Relaxed structures from a DFT study of Ru(EtCp)2 adsorbed on aminated monoclinic HfO2(001), with 3.8 bridging NH2 and 3.8 bridging OH per nm²

They can include metastable forms and reference structures, such as a clean host or a free molecule. Learned potentials proposed many of the starting structures, and made any amorphous part.

A slab (C14H42Hf32N8O64Ru), relaxed in r2SCAN+rVV10 with the first 40 atoms held:
161
Lattice="10.179 0 0 0 10.3684 0 0 0 36" pbc="T T F"
H 4.284 1.05 5.001
H 9.373 1.047 5
H 4.287 6.232 5
H 9.374 6.232 5.001
H 3.098 2.048 5.49
H 8.188 2.046 5.488
H 3.101 7.231 5.486
H 8.187 7.23 5.488
N 3.767 1.36 5.815
N 8.857 1.359 5.814
N 3.769 6.543 5.813
N 8.856 6.543 5.814
O 4.429 3.962 6.258
O 9.518 3.962 6.258
O 4.428 9.146 6.258
O 9.518 9.146 6.258
H 0.518 0.019 6.366
H 5.608 0.019 6.365
H 0.519 5.203 6.365
H 5.607 5.203 6.369
O 1.145 0.739 6.639
O 6.234 0.739 6.64
O 1.146 5.925 6.638
O 6.234 5.923 6.642
Hf 2.993 4.974 7.156
Hf 8.082 4.974 7.157
Hf 2.992 10.159 7.157
Hf 8.082 10.158 7.157
Hf 5.071 2.413 7.383
Hf 10.161 2.412 7.382
Hf 5.071 7.597 7.383
Hf 10.16 7.596 7.383
O 1.775 3.385 7.637
O 6.864 3.384 7.637
O 1.775 8.568 7.637
O 6.864 8.569 7.637
O 3.574 1.24 8.471
O 8.664 1.239 8.471
O 3.574 6.424 8.47
O 8.663 6.423 8.471
O 4.038 3.897 8.775
O 9.128 3.897 8.773
O 4.038 9.082 8.775
O 9.127 9.081 8.776
O 0.782 1.69 9.328
O 5.873 1.688 9.327
O 0.782 6.874 9.328
O 5.872 6.874 9.327
Hf 2.464 2.776 9.658
Hf 7.554 2.775 9.656
Hf 2.464 7.96 9.657
Hf 7.553 7.96 9.658
Hf 4.699 0.223 10.111
Hf 9.788 0.223 10.111
Hf 4.697 5.408 10.11
Hf 9.787 5.407 10.11
O 1.321 4.3 10.369
O 6.408 4.298 10.369
O 1.32 9.484 10.369
O 6.409 9.482 10.374
O 3.129 1.333 11.047
O 8.217 1.333 11.048
O 3.127 6.518 11.047
O 8.218 6.518 11.045
O 3.625 3.84 11.332
O 8.715 3.838 11.327
O 3.626 9.024 11.333
O 8.714 9.025 11.334
O 0.34 0.868 12.015
O 5.432 0.873 12.014
O 0.338 6.052 12.016
O 5.431 6.058 12.012
Hf 2.056 4.948 12.27
Hf 7.146 4.95 12.265
Hf 2.058 10.134 12.27
Hf 7.147 10.136 12.273
Hf 4.288 2.402 12.723
Hf 9.377 2.402 12.721
Hf 4.288 7.587 12.723
Hf 9.379 7.589 12.721
O 0.896 3.461 13.03
O 5.978 3.474 13.038
O 0.896 8.65 13.033
O 5.98 8.657 13.041
O 2.711 1.276 13.611
O 7.801 1.279 13.617
O 2.711 6.46 13.612
O 7.798 6.466 13.606
O 3.188 3.939 13.904
O 8.279 3.942 13.889
O 3.189 9.123 13.903
O 8.279 9.128 13.908
O 4.964 1.814 14.752
O 10.052 1.819 14.759
O 4.962 7.001 14.756
O 10.052 7.007 14.752
Hf 1.682 2.753 14.986
Hf 6.769 2.761 14.987
Hf 1.68 7.941 14.987
Hf 6.768 7.947 14.99
Hf 3.757 0.21 15.229
Hf 8.842 0.216 15.238
Hf 3.754 5.394 15.229
Hf 8.838 5.403 15.212
O 5.609 4.446 15.702
O 0.529 4.458 15.67
O 0.529 9.635 15.686
O 5.617 9.635 15.704
H 1.153 5.18 15.954
H 6.234 5.16 16
H 1.147 10.352 15.989
H 6.238 10.355 15.998
O 2.327 1.224 16.138
O 7.396 1.224 16.146
O 2.312 6.402 16.137
O 7.396 6.406 16.13
N 8.078 3.822 16.526
N 2.975 3.822 16.564
N 2.985 9 16.561
N 8.077 9.004 16.57
H 8.773 3.145 16.821
H 3.634 3.13 16.901
H 3.653 8.309 16.881
H 8.751 8.32 16.897
H 2.452 4.144 17.371
H 7.627 4.133 17.382
H 2.459 9.293 17.377
H 7.557 9.307 17.386
H 10.04 5.072 17.921
H 9.46 1.018 18.02
H 0.273 2.459 18.301
H 1.007 0.856 18.377
H 7.784 6.463 18.465
C 0.108 1.424 18.615
H 7.534 2.226 18.613
H 2.618 6.133 18.723
C 9.754 5.485 18.879
C 8.558 6.212 19.175
H 1.782 3.884 19.534
C 7.655 2.52 19.647
C 2.794 5.786 19.744
H 3.793 5.346 19.791
C 9.951 1.359 20.1
H 5.769 3.652 20.064
C 0.351 5.361 20.074
C 1.722 4.776 20.168
H 9.762 0.314 20.379
C 6.713 3.265 20.419
Ru 8.6 4.371 20.361
H 2.778 6.659 20.4
C 8.767 2.188 20.485
C 8.592 6.543 20.564
H 0.636 1.68 20.69
C 9.802 6.021 21.115
H 7.833 7.09 21.103
H 1.907 4.438 21.192
C 7.232 3.395 21.743
C 8.497 2.732 21.782
H 10.121 6.106 22.144
H 9.144 2.649 22.643
H 6.754 3.904 22.566

A slab (C14H42Hf32N8O64Ru), relaxed in r2SCAN+rVV10 with the first 40 atoms held:
161
Lattice="10.179 0 0 0 10.3684 0 0 0 36" pbc="T T F"
H 4.284 1.05 5.001
H 9.373 1.047 5
H 4.287 6.232 5
H 9.374 6.232 5.001
H 3.098 2.048 5.49
H 8.188 2.046 5.488
H 3.101 7.231 5.486
H 8.187 7.23 5.488
N 3.767 1.36 5.815
N 8.857 1.359 5.814
N 3.769 6.543 5.813
N 8.856 6.543 5.814
O 4.429 3.962 6.258
O 9.518 3.962 6.258
O 4.428 9.146 6.258
O 9.518 9.146 6.258
H 0.518 0.019 6.366
H 5.608 0.019 6.365
H 0.519 5.203 6.365
H 5.607 5.203 6.369
O 1.145 0.739 6.639
O 6.234 0.739 6.64
O 1.146 5.925 6.638
O 6.234 5.923 6.642
Hf 2.993 4.974 7.156
Hf 8.082 4.974 7.157
Hf 2.992 10.159 7.157
Hf 8.082 10.158 7.157
Hf 5.071 2.413 7.383
Hf 10.161 2.412 7.382
Hf 5.071 7.597 7.383
Hf 10.16 7.596 7.383
O 1.775 3.385 7.637
O 6.864 3.384 7.637
O 1.775 8.568 7.637
O 6.864 8.569 7.637
O 3.574 1.24 8.471
O 8.664 1.239 8.471
O 3.574 6.424 8.47
O 8.663 6.423 8.471
O 4.038 3.897 8.775
O 9.127 3.897 8.775
O 4.038 9.082 8.775
O 9.128 9.081 8.773
O 0.783 1.689 9.327
O 5.872 1.688 9.327
O 0.782 6.873 9.328
O 5.872 6.873 9.328
Hf 2.464 2.776 9.658
Hf 7.552 2.775 9.657
Hf 2.464 7.96 9.657
Hf 7.554 7.959 9.656
Hf 4.696 0.223 10.111
Hf 9.787 0.222 10.109
Hf 4.698 5.407 10.111
Hf 9.787 5.406 10.111
O 1.319 4.298 10.37
O 6.408 4.296 10.373
O 1.32 9.483 10.37
O 6.407 9.481 10.369
O 3.126 1.333 11.048
O 8.218 1.332 11.045
O 3.128 6.516 11.047
O 8.216 6.516 11.048
O 3.625 3.839 11.333
O 8.713 3.84 11.334
O 3.623 9.024 11.334
O 8.714 9.021 11.326
O 0.338 0.867 12.016
O 5.43 0.873 12.012
O 0.339 6.051 12.016
O 5.431 6.056 12.014
Hf 2.056 4.948 12.27
Hf 7.145 4.949 12.272
Hf 2.055 10.131 12.271
Hf 7.145 10.133 12.264
Hf 4.286 2.401 12.724
Hf 9.378 2.403 12.721
Hf 4.285 7.584 12.723
Hf 9.376 7.585 12.72
O 0.895 3.464 13.033
O 5.979 3.47 13.041
O 0.894 8.645 13.033
O 5.976 8.656 13.037
O 2.709 1.274 13.614
O 7.796 1.28 13.607
O 2.707 6.459 13.613
O 7.8 6.461 13.615
O 3.187 3.937 13.904
O 8.277 3.941 13.908
O 3.186 9.121 13.907
O 8.277 9.124 13.887
O 4.96 1.814 14.757
O 10.051 1.819 14.751
O 4.961 6.997 14.752
O 10.049 7.002 14.76
Hf 1.679 2.754 14.988
Hf 6.765 2.76 14.99
Hf 1.678 7.936 14.989
Hf 6.767 7.942 14.983
Hf 3.751 0.208 15.232
Hf 8.836 0.217 15.211
Hf 3.753 5.393 15.23
Hf 8.841 5.397 15.236
O 0.527 4.448 15.684
O 5.613 4.448 15.703
O 0.525 9.64 15.676
O 5.607 9.627 15.703
H 1.143 5.164 15.991
H 6.234 5.169 15.995
H 6.231 10.338 16.004
H 1.149 10.363 15.961
O 2.31 1.217 16.141
O 7.398 1.22 16.132
O 2.322 6.407 16.14
O 7.392 6.403 16.142
N 8.075 8.999 16.519
N 2.982 3.815 16.561
N 8.074 3.819 16.57
N 2.973 9.004 16.568
H 8.775 8.324 16.807
H 3.649 3.123 16.883
H 8.743 3.133 16.9
H 3.632 8.31 16.901
H 2.455 4.108 17.377
H 7.551 4.124 17.384
H 2.451 9.322 17.377
H 7.624 9.296 17.38
H 9.501 5.998 18.015
H 10.024 10.164 17.971
H 7.548 7.254 18.445
H 0.247 7.47 18.355
H 7.766 1.192 18.485
H 1.019 5.889 18.494
C 0.09 6.433 18.664
C 9.701 0.162 18.936
H 2.583 0.762 18.935
C 8.505 0.895 19.215
C 7.581 7.533 19.49
H 1.68 8.867 19.607
H 5.67 8.669 19.752
C 2.703 0.373 19.95
H 3.694 10.288 20.029
C 9.828 6.363 20.122
C 6.577 8.273 20.186
C 0.243 10.337 20.155
Ru 8.466 9.369 20.315
C 1.602 9.728 20.279
H 9.625 5.316 20.385
C 8.614 7.184 20.417
H 2.663 1.222 20.635
C 8.482 1.16 20.619
H 0.465 6.688 20.774
C 9.66 0.592 21.195
H 7.709 1.693 21.15
H 1.739 9.341 21.293
C 6.976 8.38 21.553
C 8.23 7.71 21.694
H 9.936 0.624 22.24
H 6.428 8.879 22.338
H 8.798 7.611 22.608

A slab (C14H42Hf32N8O64Ru), relaxed in r2SCAN+rVV10 with the first 40 atoms held:
161
Lattice="10.179 0 0 0 10.3684 0 0 0 36" pbc="T T F"
H 4.284 1.05 5.001
H 9.373 1.047 5
H 4.287 6.232 5
H 9.374 6.232 5.001
H 3.098 2.048 5.49
H 8.188 2.046 5.488
H 3.101 7.231 5.486
H 8.187 7.23 5.488
N 3.767 1.36 5.815
N 8.857 1.359 5.814
N 3.769 6.543 5.813
N 8.856 6.543 5.814
O 4.429 3.962 6.258
O 9.518 3.962 6.258
O 4.428 9.146 6.258
O 9.518 9.146 6.258
H 0.518 0.019 6.366
H 5.608 0.019 6.365
H 0.519 5.203 6.365
H 5.607 5.203 6.369
O 1.145 0.739 6.639
O 6.234 0.739 6.64
O 1.146 5.925 6.638
O 6.234 5.923 6.642
Hf 2.993 4.974 7.156
Hf 8.082 4.974 7.157
Hf 2.992 10.159 7.157
Hf 8.082 10.158 7.157
Hf 5.071 2.413 7.383
Hf 10.161 2.412 7.382
Hf 5.071 7.597 7.383
Hf 10.16 7.596 7.383
O 1.775 3.385 7.637
O 6.864 3.384 7.637
O 1.775 8.568 7.637
O 6.864 8.569 7.637
O 3.574 1.24 8.471
O 8.664 1.239 8.471
O 3.574 6.424 8.47
O 8.663 6.423 8.471
O 4.038 3.898 8.774
O 9.129 3.897 8.774
O 4.037 9.082 8.776
O 9.128 9.081 8.775
O 0.784 1.688 9.326
O 5.871 1.691 9.329
O 0.783 6.872 9.326
O 5.87 6.876 9.329
Hf 2.464 2.776 9.657
Hf 7.554 2.776 9.656
Hf 2.463 7.96 9.658
Hf 7.553 7.96 9.657
Hf 4.698 0.223 10.11
Hf 9.788 0.222 10.11
Hf 4.697 5.408 10.11
Hf 9.787 5.406 10.11
O 1.318 4.296 10.372
O 6.41 4.302 10.366
O 1.319 9.48 10.373
O 6.41 9.484 10.367
O 3.127 1.333 11.048
O 8.219 1.332 11.043
O 3.127 6.518 11.048
O 8.217 6.516 11.046
O 3.623 3.84 11.331
O 8.714 3.839 11.329
O 3.625 9.023 11.336
O 8.715 9.023 11.332
O 0.343 0.871 12.013
O 5.428 0.865 12.015
O 0.341 6.056 12.014
O 5.427 6.051 12.017
Hf 2.057 4.949 12.271
Hf 7.146 4.95 12.265
Hf 2.058 10.132 12.273
Hf 7.145 10.132 12.268
Hf 4.284 2.399 12.719
Hf 9.378 2.401 12.719
Hf 4.287 7.586 12.726
Hf 9.379 7.587 12.722
O 0.889 3.472 13.041
O 5.984 3.459 13.023
O 5.987 8.643 13.031
O 0.892 8.655 13.042
O 2.707 1.278 13.614
O 7.803 1.276 13.603
O 2.708 6.461 13.616
O 7.801 6.461 13.611
O 3.188 3.939 13.901
O 8.276 3.94 13.896
O 3.188 9.126 13.911
O 8.279 9.122 13.904
O 4.957 1.819 14.746
O 10.046 1.817 14.755
O 4.962 6.999 14.758
O 10.055 6.998 14.754
Hf 1.677 2.756 14.991
Hf 6.764 2.757 14.97
Hf 1.681 7.941 14.994
Hf 6.768 7.937 14.986
Hf 3.746 0.22 15.239
Hf 8.845 0.207 15.226
Hf 3.749 5.392 15.231
Hf 8.846 5.395 15.221
O 0.524 4.449 15.704
O 5.622 4.456 15.668
O 0.519 9.627 15.704
O 5.613 9.634 15.672
H 6.239 10.36 15.944
H 1.147 5.168 15.997
H 6.246 5.175 15.959
H 1.139 10.35 15.998
O 2.29 1.214 16.137
O 7.385 1.212 16.111
O 2.315 6.405 16.145
O 7.41 6.402 16.139
N 2.987 3.809 16.557
N 8.073 3.818 16.555
N 2.982 9.005 16.568
N 8.053 9.009 16.564
H 3.656 3.123 16.896
H 8.747 3.142 16.896
H 3.637 8.304 16.896
H 8.712 8.319 16.908
H 2.473 4.121 17.373
H 7.572 4.171 17.362
H 2.462 9.321 17.379
H 7.524 9.337 17.366
H 5.027 0.112 17.916
H 6.442 2.401 17.868
H 8.716 1.174 18.128
H 5.083 5.282 18.06
H 0.256 1.631 18.281
C 4.898 0.956 18.579
C 5.644 2.178 18.556
H 9.894 0.038 18.792
C 9.609 1.092 18.755
C 4.946 5.462 19.129
H 3.873 5.448 19.334
H 5.329 6.458 19.358
C 5.2 3.005 19.638
C 3.983 1.024 19.674
H 6.753 4.449 19.736
H 7.947 9.368 19.849
C 5.679 4.39 19.941
H 3.277 0.259 19.96
C 9.327 1.643 20.148
H 9.138 2.72 20.093
C 4.168 2.283 20.323
Ru 6.033 1.15 20.427
C 7.64 10.051 20.628
H 0.048 1.529 20.767
C 8.18 0.99 20.857
H 5.558 4.586 21.01
H 3.627 2.635 21.19
C 6.636 9.792 21.612
H 6.053 8.888 21.702
C 7.494 1.532 21.991
H 7.676 2.506 22.422
C 6.547 0.57 22.459
H 5.886 0.687 23.303

A slab (C14H42Hf32N8O64Ru), relaxed in r2SCAN+rVV10 with the first 40 atoms held:
161
Lattice="10.179 0 0 0 10.3684 0 0 0 36" pbc="T T F"
H 4.284 1.05 5.001
H 9.373 1.047 5
H 4.287 6.232 5
H 9.374 6.232 5.001
H 3.098 2.048 5.49
H 8.188 2.046 5.488
H 3.101 7.231 5.486
H 8.187 7.23 5.488
N 3.767 1.36 5.815
N 8.857 1.359 5.814
N 3.769 6.543 5.813
N 8.856 6.543 5.814
O 4.429 3.962 6.258
O 9.518 3.962 6.258
O 4.428 9.146 6.258
O 9.518 9.146 6.258
H 0.518 0.019 6.366
H 5.608 0.019 6.365
H 0.519 5.203 6.365
H 5.607 5.203 6.369
O 1.145 0.739 6.639
O 6.234 0.739 6.64
O 1.146 5.925 6.638
O 6.234 5.923 6.642
Hf 2.993 4.974 7.156
Hf 8.082 4.974 7.157
Hf 2.992 10.159 7.157
Hf 8.082 10.158 7.157
Hf 5.071 2.413 7.383
Hf 10.161 2.412 7.382
Hf 5.071 7.597 7.383
Hf 10.16 7.596 7.383
O 1.775 3.385 7.637
O 6.864 3.384 7.637
O 1.775 8.568 7.637
O 6.864 8.569 7.637
O 3.574 1.24 8.471
O 8.664 1.239 8.471
O 3.574 6.424 8.47
O 8.663 6.423 8.471
O 4.039 3.898 8.774
O 9.127 3.897 8.775
O 4.038 9.082 8.775
O 9.127 9.081 8.775
O 0.783 1.688 9.326
O 5.872 1.689 9.328
O 0.783 6.872 9.326
O 5.872 6.875 9.328
Hf 2.464 2.776 9.656
Hf 7.553 2.776 9.658
Hf 2.463 7.96 9.657
Hf 7.553 7.96 9.658
Hf 4.698 0.223 10.11
Hf 9.786 0.224 10.11
Hf 4.699 5.407 10.11
Hf 9.786 5.407 10.111
O 1.317 4.297 10.37
O 6.41 4.3 10.371
O 1.317 9.481 10.372
O 6.409 9.482 10.372
O 3.128 1.333 11.045
O 8.217 1.334 11.047
O 3.128 6.517 11.046
O 8.216 6.518 11.049
O 3.624 3.84 11.328
O 8.714 3.841 11.335
O 3.623 9.024 11.333
O 8.714 9.024 11.334
O 0.341 0.874 12.013
O 5.43 0.87 12.014
O 0.341 6.058 12.013
O 5.43 6.055 12.015
Hf 2.056 4.951 12.267
Hf 7.147 4.951 12.272
Hf 2.054 10.132 12.269
Hf 7.147 10.134 12.271
Hf 4.287 2.402 12.717
Hf 9.377 2.403 12.724
Hf 4.287 7.586 12.724
Hf 9.376 7.587 12.725
O 0.889 3.473 13.038
O 5.983 3.466 13.032
O 0.888 8.656 13.042
O 5.98 8.655 13.039
O 2.711 1.277 13.606
O 7.798 1.28 13.613
O 2.705 6.463 13.612
O 7.801 6.463 13.617
O 3.188 3.941 13.892
O 8.278 3.943 13.908
O 3.184 9.121 13.904
O 8.277 9.126 13.905
O 4.959 1.818 14.753
O 10.054 1.818 14.754
O 4.96 7.004 14.754
O 10.053 6.998 14.76
Hf 1.685 2.756 14.98
Hf 6.763 2.761 14.985
Hf 1.676 7.944 14.991
Hf 6.768 7.944 14.99
Hf 3.755 0.208 15.223
Hf 8.839 0.218 15.231
Hf 3.747 5.397 15.223
Hf 8.841 5.397 15.24
O 0.523 4.439 15.707
O 5.609 4.458 15.682
O 0.52 9.634 15.699
O 5.613 9.637 15.699
H 1.143 5.149 16.02
H 6.231 5.178 15.975
H 1.142 10.353 15.994
H 6.235 10.355 15.996
O 2.316 1.216 16.127
O 7.403 1.232 16.141
O 2.319 6.411 16.143
O 7.396 6.407 16.141
N 2.999 3.807 16.54
N 8.047 3.826 16.565
N 2.979 9.009 16.568
N 8.068 9.01 16.554
H 3.701 3.123 16.802
H 8.671 3.106 16.907
H 3.642 8.319 16.9
H 8.751 8.33 16.864
H 2.502 4.029 17.4
H 7.511 4.144 17.364
H 2.457 9.325 17.379
H 7.56 9.309 17.378
H 0.303 2.965 17.863
H 0.436 7.292 18.029
H 9.951 5.684 18.322
H 2.457 5.965 18.353
H 2.492 1.574 18.525
H 8.939 7.113 18.587
C 9.951 6.718 18.682
C 0.552 2.621 18.858
C 1.731 1.897 19.218
H 8.582 4.361 19.449
C 2.501 5.687 19.398
H 4.452 4.6 19.565
H 7.857 2.783 19.669
C 9.945 2.842 20.037
C 3.559 4.976 20.043
C 8.591 3.48 20.097
C 0.247 6.774 20.133
Ru 1.71 3.827 20.253
C 1.504 6.001 20.377
H 0.405 7.824 20.417
C 1.69 1.675 20.625
H 9.643 6.397 20.796
C 0.484 2.253 21.129
H 2.436 1.158 21.209
C 3.23 4.854 21.428
C 8.153 3.87 21.503
H 7.208 4.415 21.479
C 1.964 5.485 21.632
H 8.903 4.506 21.98
H 8.013 2.991 22.134
H 0.168 2.248 22.16
H 3.829 4.37 22.184
H 1.439 5.564 22.574

A slab (C14H42Hf32N8O64Ru), relaxed in r2SCAN+rVV10 with the first 40 atoms held:
161
Lattice="10.179 0 0 0 10.3684 0 0 0 36" pbc="T T F"
H 4.284 1.05 5.001
H 9.373 1.047 5
H 4.287 6.232 5
H 9.374 6.232 5.001
H 3.098 2.048 5.49
H 8.188 2.046 5.488
H 3.101 7.231 5.486
H 8.187 7.23 5.488
N 3.767 1.36 5.815
N 8.857 1.359 5.814
N 3.769 6.543 5.813
N 8.856 6.543 5.814
O 4.429 3.962 6.258
O 9.518 3.962 6.258
O 4.428 9.146 6.258
O 9.518 9.146 6.258
H 0.518 0.019 6.366
H 5.608 0.019 6.365
H 0.519 5.203 6.365
H 5.607 5.203 6.369
O 1.145 0.739 6.639
O 6.234 0.739 6.64
O 1.146 5.925 6.638
O 6.234 5.923 6.642
Hf 2.993 4.974 7.156
Hf 8.082 4.974 7.157
Hf 2.992 10.159 7.157
Hf 8.082 10.158 7.157
Hf 5.071 2.413 7.383
Hf 10.161 2.412 7.382
Hf 5.071 7.597 7.383
Hf 10.16 7.596 7.383
O 1.775 3.385 7.637
O 6.864 3.384 7.637
O 1.775 8.568 7.637
O 6.864 8.569 7.637
O 3.574 1.24 8.471
O 8.664 1.239 8.471
O 3.574 6.424 8.47
O 8.663 6.423 8.471
O 4.039 3.897 8.774
O 9.128 3.897 8.775
O 4.038 9.082 8.775
O 9.127 9.081 8.776
O 0.782 1.689 9.327
O 5.873 1.688 9.327
O 0.782 6.873 9.327
O 5.872 6.874 9.328
Hf 2.464 2.776 9.656
Hf 7.553 2.776 9.657
Hf 2.464 7.959 9.656
Hf 7.553 7.96 9.659
Hf 4.699 0.222 10.11
Hf 9.787 0.223 10.111
Hf 4.698 5.407 10.11
Hf 9.786 5.407 10.111
O 1.319 4.3 10.368
O 6.408 4.298 10.371
O 1.32 9.482 10.369
O 6.41 9.481 10.374
O 3.13 1.332 11.043
O 8.217 1.333 11.048
O 3.127 6.516 11.047
O 8.216 6.518 11.049
O 3.624 3.84 11.329
O 8.713 3.84 11.331
O 3.626 9.023 11.333
O 8.715 9.024 11.338
O 0.341 0.869 12.012
O 5.432 0.871 12.014
O 0.339 6.055 12.016
O 5.431 6.056 12.014
Hf 2.057 4.951 12.266
Hf 7.147 4.95 12.271
Hf 2.056 10.132 12.268
Hf 7.147 10.132 12.275
Hf 4.289 2.402 12.717
Hf 9.372 2.398 12.72
Hf 4.29 7.587 12.723
Hf 9.377 7.587 12.728
O 0.891 3.465 13.028
O 5.979 3.472 13.038
O 0.895 8.648 13.036
O 5.982 8.653 13.042
O 2.714 1.277 13.6
O 7.796 1.277 13.615
O 2.711 6.462 13.613
O 7.798 6.461 13.617
O 3.186 3.941 13.896
O 8.277 3.938 13.901
O 3.189 9.122 13.904
O 8.279 9.126 13.915
O 10.048 1.816 14.744
O 4.957 1.819 14.753
O 4.965 6.998 14.756
O 10.053 6.997 14.758
Hf 1.673 2.757 14.968
Hf 6.766 2.757 14.989
Hf 1.679 7.938 14.989
Hf 6.771 7.942 14.996
Hf 3.757 0.209 15.223
Hf 8.837 0.219 15.244
Hf 3.753 5.395 15.225
Hf 8.84 5.391 15.232
O 0.527 4.451 15.687
O 5.612 4.451 15.702
O 0.522 9.629 15.686
O 5.612 9.63 15.7
H 1.148 5.168 15.984
H 6.235 5.169 15.994
H 1.149 10.355 15.955
H 6.232 10.352 15.996
O 2.296 1.208 16.105
O 7.384 1.219 16.14
O 2.32 6.402 16.145
O 7.41 6.408 16.148
N 2.985 3.809 16.551
N 8.068 3.813 16.559
N 2.976 9.007 16.562
N 8.069 9.007 16.573
H 3.659 3.125 16.875
H 8.729 3.122 16.901
H 3.641 8.318 16.893
H 8.727 8.309 16.899
H 2.486 4.138 17.37
H 7.534 4.113 17.367
H 2.458 9.324 17.375
H 7.555 9.329 17.386
H 1.18 2.384 17.729
H 3.556 1.076 18.138
H 5.27 1.575 18.104
H 0.176 10.299 18.183
C 0.417 2.148 18.451
H 9.568 5.001 18.593
C 10.082 0.837 18.706
C 4.464 1.187 18.736
H 4.773 0.194 19.07
H 1.05 4.761 19.083
C 9.982 3.069 19.361
C 0.016 4.551 19.375
H 3.973 3.124 19.552
C 9.148 0.939 19.781
C 4.206 2.117 19.915
H 8.586 0.126 20.215
C 9.083 2.309 20.181
Ru 0.942 1.574 20.475
H 5.128 2.216 20.503
H 2.965 9.823 20.497
C 9.888 5.213 20.712
H 10.115 6.279 20.679
C 3.11 1.667 20.831
C 2.644 0.328 21.044
H 8.469 2.7 20.978
H 8.833 5.108 20.972
H 0.297 4.756 21.511
C 2.424 2.502 21.772
H 2.565 3.568 21.873
C 1.688 0.341 22.106
H 1.164 9.851 22.499
C 1.552 1.689 22.559
H 0.909 2.031 23.355

A slab (C14H42Hf32N8O64Ru), relaxed in r2SCAN+rVV10 with the first 40 atoms held:
161
Lattice="10.179 0 0 0 10.3684 0 0 0 36" pbc="T T F"
H 4.284 1.05 5.001
H 9.373 1.047 5
H 4.287 6.232 5
H 9.374 6.232 5.001
H 3.098 2.048 5.49
H 8.188 2.046 5.488
H 3.101 7.231 5.486
H 8.187 7.23 5.488
N 3.767 1.36 5.815
N 8.857 1.359 5.814
N 3.769 6.543 5.813
N 8.856 6.543 5.814
O 4.429 3.962 6.258
O 9.518 3.962 6.258
O 4.428 9.146 6.258
O 9.518 9.146 6.258
H 0.518 0.019 6.366
H 5.608 0.019 6.365
H 0.519 5.203 6.365
H 5.607 5.203 6.369
O 1.145 0.739 6.639
O 6.234 0.739 6.64
O 1.146 5.925 6.638
O 6.234 5.923 6.642
Hf 2.993 4.974 7.156
Hf 8.082 4.974 7.157
Hf 2.992 10.159 7.157
Hf 8.082 10.158 7.157
Hf 5.071 2.413 7.383
Hf 10.161 2.412 7.382
Hf 5.071 7.597 7.383
Hf 10.16 7.596 7.383
O 1.775 3.385 7.637
O 6.864 3.384 7.637
O 1.775 8.568 7.637
O 6.864 8.569 7.637
O 3.574 1.24 8.471
O 8.664 1.239 8.471
O 3.574 6.424 8.47
O 8.663 6.423 8.471
O 4.039 3.897 8.774
O 9.127 3.896 8.776
O 4.039 9.082 8.774
O 9.127 9.081 8.775
O 0.783 1.689 9.327
O 5.872 1.689 9.327
O 0.782 6.873 9.327
O 5.872 6.873 9.328
Hf 2.464 2.775 9.657
Hf 7.553 2.775 9.659
Hf 2.464 7.96 9.655
Hf 7.553 7.96 9.657
Hf 4.698 0.223 10.11
Hf 9.786 0.224 10.111
Hf 4.699 5.407 10.11
Hf 9.787 5.407 10.111
O 1.319 4.298 10.369
O 6.41 4.297 10.373
O 1.319 9.484 10.368
O 6.408 9.482 10.371
O 3.127 1.332 11.047
O 8.216 1.334 11.049
O 3.129 6.516 11.042
O 8.217 6.517 11.048
O 3.625 3.839 11.332
O 8.714 3.84 11.337
O 3.624 9.024 11.328
O 8.713 9.024 11.331
O 0.339 0.871 12.015
O 5.43 0.871 12.014
O 0.341 6.053 12.012
O 5.432 6.054 12.014
Hf 2.056 4.947 12.268
Hf 7.147 4.948 12.275
Hf 2.056 10.135 12.266
Hf 7.146 10.134 12.271
Hf 4.29 2.402 12.723
Hf 9.377 2.402 12.728
Hf 4.288 7.586 12.717
Hf 9.372 7.582 12.719
O 0.895 3.464 13.036
O 5.982 3.469 13.041
O 0.89 8.65 13.028
O 5.979 8.655 13.037
O 2.71 1.278 13.612
O 7.798 1.277 13.617
O 2.713 6.461 13.599
O 7.796 6.461 13.615
O 3.189 3.938 13.903
O 8.278 3.942 13.914
O 3.186 9.125 13.895
O 8.277 9.123 13.9
O 10.048 7 14.744
O 4.965 1.814 14.756
O 10.053 1.812 14.758
O 4.956 7.003 14.753
Hf 1.679 2.753 14.989
Hf 6.771 2.758 14.995
Hf 1.673 7.942 14.968
Hf 6.765 7.94 14.987
Hf 3.753 0.211 15.223
Hf 8.839 0.206 15.231
Hf 3.757 5.393 15.223
Hf 8.837 5.403 15.244
O 0.522 4.444 15.687
O 5.612 4.446 15.699
O 0.525 9.634 15.687
O 5.611 9.635 15.699
H 1.148 5.171 15.957
H 6.231 5.168 15.995
H 1.146 10.351 15.986
H 6.234 10.352 15.993
O 2.32 1.218 16.144
O 7.408 1.223 16.147
O 2.296 6.393 16.105
O 7.382 6.402 16.139
N 2.977 3.822 16.561
N 8.069 3.822 16.572
N 2.985 8.994 16.55
N 8.064 8.996 16.556
H 3.644 3.134 16.891
H 8.728 3.125 16.898
H 3.658 8.309 16.874
H 8.726 8.306 16.897
H 2.46 4.138 17.375
H 7.555 4.143 17.385
H 2.487 9.325 17.369
H 7.532 9.297 17.365
H 1.173 7.582 17.723
H 3.537 6.279 18.142
H 5.254 6.77 18.122
H 0.161 5.132 18.172
C 0.404 7.349 18.441
H 9.562 10.203 18.573
C 10.065 6.038 18.692
C 4.441 6.384 18.747
H 4.743 5.388 19.08
H 1.04 9.961 19.082
C 9.965 8.271 19.347
C 0.002 9.753 19.362
H 3.95 8.32 19.567
C 9.122 6.143 19.76
C 4.18 7.311 19.927
H 8.555 5.331 20.19
C 9.059 7.513 20.16
H 2.932 4.65 20.5
Ru 0.913 6.773 20.468
H 5.099 7.406 20.52
C 9.861 0.047 20.695
H 10.091 1.113 20.664
C 3.078 6.862 20.838
H 8.803 10.314 20.944
C 2.609 5.524 21.046
H 8.44 7.907 20.952
H 0.26 9.958 21.501
C 2.388 7.697 21.776
H 2.53 8.762 21.88
C 1.647 5.536 22.102
H 1.12 4.678 22.491
C 1.51 6.883 22.556
H 0.863 7.224 23.349
